crystal  space group  system  functional  remark  result
VMoNbS$_6$  Cm  isolated sheet, thickness of 2 layers  rVV10  -  energy of cleavage 0.51 J/m²
AuCu  Pmma  neutral antisite Au on the Cu sublattice (Au$_\text{Cu}$), periodic cell with 32 atoms  HSEsol  -  electronic density of states near the Fermi level (within about 0.4 eV) 0.217 states/eV per atom
BaAg$_2$Al  -  film with its surfaces parallel to the (11$\bar{2}$0) planes, ~11 Å thick, indexed on the ordered crystal's axes, outermost Ag replaced by Li  BLYP  -  electronic density of states near the Fermi level (within about 0.2 eV) 0.754 states/eV per atom
Ta$_2$NbW$_{13}$  Amm2  -  SG4  doubtful: it includes the strain energy of another functional's geometry  heat of formation -0.06 eV per atom
Cs$_3$K$_3$H$_4$F$_2$  C2  -  SCAN+rVV10  -  average volume per atom 25.1 Å³/atom
GaAl$_5$  P$\bar{3}$m1  neutral antisite Al on the Ga sublattice (Al$_\text{Ga}$), supercell of 24 atoms, under gallium-rich conditions  TM  doubtful: it includes the strain energy of another functional's geometry  formation energy E$_f$ 0.02 eV
Zr$_6$CoSe$_2$  P31m  neutral Zr vacancy (V$_\text{Zr}$) (11-fold site), supercell size: 27 atoms, reference: pure elements  PBEsol  -  formation energy E$_f$ 1.95 eV
PdFeOTe  P4/nmm  -  BEEF-vdW  -  total magnetic moment per atom 0.79 Bohr magnetons per atom
MgRh2Si  Fm-3m  -  PBEsol+DMFT  -  long-time d-shell moment in the paramagnet (maximum over sites) 0.042 μB; largest instantaneous d-electron local moment 1.091 μB; mass enhancement m*/m 1.077
Ta$_4$Co$_5$  -  film with its surfaces parallel to the (100) planes, t$_{film}$ ≈ 12 Å, surface ∥ parent {110}_cubic, outermost Co → Rh  r2SCAN  -  calculated band-gap energy 0.00 eV
Zr3TiVN5  Imm2  (010) surface, 6.7 Å film  HSE06  not the ground state; doubtful: it includes the strain energy of another functional's geometry  surface formation energy 1.50 J/m²
TaPt$_2$(110)  I4/mmm  film thickness 4.8 Å  HSE06  -  work function 4.79 eV
RhTaO$_4$  P2/c  substitutional Ir impurity at the Rh site (Ir$_\text{Rh}$), on 1 of 4 sublattice sites  HSE06  -  calculated largest spacing between adjacent energy levels near the Fermi level 1.996 eV; calculated gap between the highest occupied and lowest unoccupied levels 1.996 eV
Sc$_4$RuRh$_2$Sn  R$\bar{3}$m  neutral antisite Sn on the Sc sublattice (Sn$_\text{Sc}$) (14-fold site), supercell size: 32 atoms, reference: pure elements  HSE06  doubtful: it includes the strain energy of another functional's geometry  formation energy E$_f$ 0.70 eV
ordered Sr$_{0.5}$Ca$_{0.5}$Si$_2$  P$\bar{3}$m1  substitutional Cd impurity at the Ca site (Cd$_\text{Ca}$), on 1 of 4 sublattice sites  vdW-DF-C09  doubtful  substitutional energy 2.46 eV
CaOCl  C2/m  sheet, 2 layers  rVV10  -  energy of cleavage 0.25 J/m²